Simulation summary

Crystal & Space group & Functional & Result \\
\hline
Fe2HfSb & P63/mmc & r2SCAN meta-GGA & iron 3d density of states at the Fermi energy per eV per iron atom 0.75; hafnium 5d density of states at the Fermi energy per eV per hafnium atom 0.36; antimony 5s density of states at the Fermi energy per eV per antimony atom 0.021; antimony 5p density of states at the Fermi energy per eV per antimony atom 0.15 \\
cubic Pd₆Mg₂H & #225 & r2SCAN meta-GGA & palladium 4d density of states at the Fermi energy per eV per palladium atom 0.81; hydrogen 1s density of states at the Fermi energy per eV per hydrogen atom 0.065 \\
rhombohedral AlGa₁₂Zn₇ & #148 & r2SCAN meta-GGA & zinc 3d density of states at the Fermi energy per eV per zinc atom 0.011; gallium 4s density of states at the Fermi energy per eV per gallium atom 0.11; gallium 4p density of states at the Fermi energy per eV per gallium atom 0.33; aluminum 3p density of states at the Fermi energy per eV per aluminum atom 0.15 \\
cubic GaBi₁₂O₂₀ & #197 & r2SCAN meta-GGA & bismuth 6s density of states at the Fermi energy per eV per bismuth atom 0.16; bismuth 6p density of states at the Fermi energy per eV per bismuth atom 0.062; gallium 4s density of states at the Fermi energy per eV per gallium atom 0.00; gallium 4p density of states at the Fermi energy per eV per gallium atom 0.021; oxygen 2p density of states at the Fermi energy per eV per oxygen atom 0.48 \\
orthorhombic SnIrMg & #62 & r2SCAN meta-GGA & iridium 5d density of states at the Fermi energy per eV per iridium atom 0.44; tin 5s density of states at the Fermi energy per eV per tin atom 0.053; tin 5p density of states at the Fermi energy per eV per tin atom 0.39 \\
orthorhombic Bi₂Zr₆Te & #38 & r2SCAN meta-GGA & zirconium 4d density of states at the Fermi energy per eV per zirconium atom 0.97; bismuth 6s density of states at the Fermi energy per eV per bismuth atom 0.010; bismuth 6p density of states at the Fermi energy per eV per bismuth atom 0.12; tellurium 5s density of states at the Fermi energy per eV per tellurium atom 0.013; tellurium 5p density of states at the Fermi energy per eV per tellurium atom 0.067 \\
orthorhombic CuNiMg & #74 & r2SCAN meta-GGA & nickel 3d density of states at the Fermi energy per eV per nickel atom 0.72; copper 3d density of states at the Fermi energy per eV per copper atom 0.15 \\
orthorhombic Zn₃CuCa & #63 & r2SCAN meta-GGA & calcium 3d density of states at the Fermi energy per eV per calcium atom 0.57; copper 3d density of states at the Fermi energy per eV per copper atom 0.082; zinc 3d density of states at the Fermi energy per eV per zinc atom 0.007 \\